Computed values

r²SCAN predicts that the Li-Cu-Zn-Ga compound LiCuZnGa (space group No. 216) has a net magnetic moment μ of 0.0 μB per atom.